## clean Ru(0001) surface, reaction HfCp(OMe)3 → C8H13HfO3* + H* (by C-H scission; HfCp(OMe)3 = (cyclopentadienyl)trimethoxohafnium) at a full inhibitor layer of acetylacetone (enol) (bound by Hacac → C5H7O2* + ½ H2; 2.5 per nm²), A = 1.57 nm² per cell
r2SCAN+rVV10 results
remark: the inhibitors move aside, over an unknown barrier
qB(reacting Ru, TS) from Bader charge analysis: 0.10 e
qB(reacting C, TS) from Bader charge analysis: -0.28 e
qB(reacting H, TS) from Bader charge analysis: 0.00 e